DFT results

Within HLE17, CdBe3S3Se [Pmm2] is found to have an electron band mass of 0.44 m0.

Within r2SCAN, Cl4Rb2Yb [I4/mmm] is found to have an electron band mass of 0.43 m0.

Within LAK, AgH6K2Rh [P-3m1] is found to have an electron band mass of 0.63 m0.

Within PBEsol+D3(BJ), AuPS2 [Cm] is found to have an electron band mass of 0.22 m0.

Within r2SCAN, Tl2FBr [R-3m] is found to have an electron band mass of 0.30 m0.

SrMg3SnN4 [Cm] was studied in PBEsol, where its electron band mass equals 0.17 m0.

Within HSE12, BiF3Fr2H3Rb [Fmm2] is found to have an electron band mass of 0.86 m0.

GaIn5Se6 [Cm] was studied in r²SCAN+D3(BJ), where its electron band mass equals 0.19 m0.

Ag2GaBSe2S2 [C2] was studied in mBEEF, where its electron band mass equals 0.18 m0.

Within r2SCAN, Ge2HgO6Zn [R3] is found to have an electron band mass of 0.19 m0.

K2O6WZr [Fm-3m] was studied in PBEsol (remark: doubtful), where its electron band mass equals 0.44 m0.

Br5ClPb2Zn [Cm] was studied in r2SCAN, where its electron band mass equals 0.55 m0.

In2LuN4Sc [R-3m] was studied in SCAN+rVV10, where its electron band mass equals 0.20 m0.

ScVO4 [Cmcm] was studied in r2SCAN, where its electron band mass equals 1.17 m0.

Al2GaIn3Sb6 [P31m] was studied in HSE06, where its electron band mass equals 0.07 m0.

Pb5SSe4 [I4/mmm] was studied in r2SCAN, where its electron band mass equals 0.16 m0.

CsYCdCl6 [P312] was studied in PBEsol, where its electron band mass equals 0.75 m0.

Al5GaTe6 [Cm] was studied in LDA (remark: doubtful), where its electron band mass equals 0.22 m0.

Within LDA, As2GaInO8 [Immm] is found to have an electron band mass of 0.20 m0.

AgAuLi2S4Ti [I222] was studied in PBEsol, where its electron band mass equals 0.52 m0.

Within HSEsol, CaCu2SiTe4 [I-42m] is found to have an electron band mass of 0.49 m0.

CsNaS [P-6m2] was studied in vdW-DF3-opt1, where its electron band mass equals 0.29 m0.

Within r²SCAN+D3(BJ), BiBrCa4STe [I-4m2] (remark: doubtful) is found to have an electron band mass of 0.39 m0.

Within LDA, SnPbSi2O8 [P2/m] is found to have an electron band mass of 0.27 m0.